Computed values

compound; space group; system; functional; result
Zr3Ga5; Cmcm; -; HSE06; density of states within about 0.4 eV of the Fermi level 0.300 states/eV per atom
MoCuAl4; P4/mmm; manganese-on-copper substitution, 1 in 4; r2SCAN; "density of states within about 0.4 eV of the Fermi level 0.498 states/eV per atom; spin polarisation near the Fermi level -6.18 %; net spin moment of the cell 4.894 μB; largest spin moment on one atom 3.229 μB"
NbSe2; Cm; -; rVV10; density of states within about 0.4 eV of the Fermi level 0.760 states/eV per atom
La2Rh3Zn; R-3m; -; mTASK; density of states within about 0.4 eV of the Fermi level 0.405 states/eV per atom
GaAlNAs; Pmn21; Sn substituting for Al, 1 in 8; PBEsol; density of states within about 0.4 eV of the Fermi level 0.119 states/eV per atom
infinite-layer SrCuO2; -; tin-on-copper substitution, 1 in 8; r2SCAN; density of states within about 0.4 eV of the Fermi level 0.121 states/eV per atom
Ni6InSn; P4/mmm; cobalt-on-nickel substitution (next to 2 In, 8 Ni and 2 Sn), 1 in 24; PBEsol; "density of states within about 0.4 eV of the Fermi level 1.043 states/eV per atom; spin polarisation near the Fermi level -24.36 %; net spin moment of the cell 4.611 μB; largest spin moment on one atom 1.317 μB"
Sr3PdAl3Ge2; P-62m; -; LDA; density of states within about 0.4 eV of the Fermi level 0.414 states/eV per atom